Calculated properties

PBE+D3(BJ) gives Ga3Al3As2PSb3 [P31m] an electron effective mass of 0.15 electron masses.
LDA predicts that SnSi<sub>3</sub>C<sub>4</sub> [P-43m] has an electron effective mass of 0.58 electron masses.
LDA gives Ge<sub>2</sub>SSe [P2<sub>1</sub>/m] an electron effective mass of 0.24 electron masses.
LDA gives a two-dimensional structure of In<sub>2</sub>SeS [R3m] (3-layer) an electron effective mass of 0.15 electron masses.